Simulation summary

With vdW-DF-cx, we obtain for KInBr₂ (Pmmn) a ρ_calc of 3.67 g/cc and an E_compound − E_competing phases of 32 meV/atom.